Calculated properties

| compound | symmetry | system | functional | remark | ²⁵Mg Fermi contact term a_iso [MHz] | axial component b of the ²⁵Mg hyperfine tensor (A∥ = A_iso + 2b) [MHz] |
|---|---|---|---|---|---|---|
| h-BN | P63/mmc | Mg on B's site, at the measured lattice, charge +1, spin 1, about C3v symmetry, nucleus: Mg with 4 N at 1.99 to 2.11 Å, part of the defect, 1.99 Å from the atom with the most spin | PBEsol on HSE06 geometries | the isotropic part lacks core polarization | 5.20 | 0.09 |
| sapphire (Al2O3) | - | Mg dopant on an Al site paired with a Mg dopant on an Al site, charge -1, spin 1/2, about C1 symmetry, nucleus: Mg with 6 O at 1.95 to 2.06 Å, part of the defect, 2.02 Å from the atom with the most spin | hybrid DFT (HSE06) | the isotropic part lacks core polarization | 1.89 | -0.36 |
| cubic Mg1 O1 | #225 | Au dopant on a Mg site, charge +2, spin 1/2, about D4h symmetry, nucleus: Mg with 6 O at 2.05 to 2.18 Å, 3.04 Å from the atom with the most spin, mean of 8 alike | DD-PBE0 on HSE06 geometries | the isotropic part lacks core polarization | 0.75 | -0.09 |
| β-Ga2O3 | - | Fe dopant on a Ga site paired with a Mg dopant on a Ga site, charge -1, spin 5/2, on the Ga site with 6 O at a mean 2.00 Å and the Ga site with 6 O at a mean 2.00 Å, about C1 symmetry, nucleus: Mg with 6 O at 2.00 to 2.14 Å, part of the defect, 3.01 Å from the atom with the most spin | DD-PBE0 on HSE06 geometries | the isotropic part lacks core polarization | -0.24 | -0.17 |
| polar orthorhombic HfO2 | #29 | Mg dopant on a Hf site, charge -1, spin 1/2, about C1 symmetry, nucleus: Mg with 6 O at 2.10 to 2.22 Å, part of the defect, 2.11 Å from the atom with the most spin | DD-PBE0 on HSE06 geometries | this charge is never the stable one; the electron may be partly the host's own; the isotropic part lacks core polarization | 2.60 | -0.25 |